First-principles data

Crystal, Space group, System, Functional, Result
ZrTi2N3 (zirconium titanium nitride), C2/m, -, RPBE, "near-Fermi-level density of states (DOS, window half-width ≈ 0.4 eV) 0.434 states/eV per atom"
La2Mn3AuSi4 (lanthanum manganese gold silicide), C222, "Zn_{Mn} (site 3 of 3), 1 of 9 replaced", r²SCAN, "near-Fermi-level density of states (DOS, window half-width ≈ 0.4 eV) 0.476 states/eV per atom; electron spin polarization in an energy window around EF -8.24 %; net spin magnetic moment per cell 22.83 μ_B; highest spin moment of any atom 3.487 μ_B"
LuNi2B2C, I4/mmm, "O substituting for B, 1 in 10", PBE, "near-Fermi-level density of states (DOS, window half-width ≈ 0.4 eV) 0.358 states/eV per atom"
Hf4CN3, Pm-3m, -, LDA, "near-Fermi-level density of states (DOS, window half-width ≈ 0.4 eV) 0.249 states/eV per atom; HfN–HfC mixing energy (Fm-3m endmembers as reference) -43.47 meV per atom"
Mg2MnB6 (magnesium manganese boride), C2/m, -, LDA, "near-Fermi-level density of states (DOS, window half-width ≈ 0.4 eV) 0.299 states/eV per atom; electron spin polarization in an energy window around EF 6.65 %; highest spin moment of any atom 2.854 μ_B"
HfRu2IrO8 (hafnium ruthenium iridium oxide), Pmmm, "V_{O}[0] (next to 2 Hf and 1 Ir), supercell of 24 atoms", PBE, "near-Fermi-level density of states (DOS, window half-width ≈ 0.4 eV) 0.601 states/eV per atom"
titanium nitride (TiN), -, "O_{N}, with 3.7% oxygen", PBE, "near-Fermi-level density of states (DOS, window half-width ≈ 0.4 eV) 0.423 states/eV per atom"
NbTi3Si2Ge2, Pmmm, "Sb_{Si}, with 12.5% antimony", PBE, "near-Fermi-level density of states (DOS, window half-width ≈ 0.4 eV) 0.609 states/eV per atom"
TiCoSi (titanium cobalt silicide), Pnma, -, r²SCAN, "near-Fermi-level density of states (DOS, window half-width ≈ 0.4 eV) 0.738 states/eV per atom"
ordered ZrGa0.25Al0.75, Pmmm, -, r²SCAN, "near-Fermi-level density of states (DOS, window half-width ≈ 0.4 eV) 0.644 states/eV per atom"
rock-salt YP, Fm-3m, "Zr substituting for Y, 25% Zr", PBE, "near-Fermi-level density of states (DOS, window half-width ≈ 0.4 eV) 0.215 states/eV per atom"
Ge2SiC, Pmm2, "B_{C}, 1 of 8 replaced", PBE, "near-Fermi-level density of states (DOS, window half-width ≈ 0.4 eV) 0.205 states/eV per atom"